With ωB97X-D3(BJ), we obtain for the gas-phase reaction Hf(CH3O)3Cp + cyclo[OSiH2OSiH2] → Hf(OSiH2OSiH2OCH3)(CH3O)2Cp (second reactant: a molecular model of a siloxane ring of two Si; surface modeled: silica) a Hirshfeld charge on the Hf in the product of 0.74 e and a Hirshfeld charge on the Si at the reaction site in the product of 0.46 e.
Calculations on the gas-phase reaction HfCp2Cl2 + cyclo[NHSiH2NHSiH2] → Hf(NHSiH2NHSiH2(cyclo[CHCHCHCHCH]))CpCl2 (second reactant: a molecular model of a silazane ring of two Si; surface modeled: silicon nitride) with ωB97X-D3(BJ) (remark: the new group bends back onto the metal, which a surface may not allow) yield a Hirshfeld charge on the Hf in the product of 0.58 e and a Hirshfeld charge on the Si at the reaction site in the product of 0.37 e.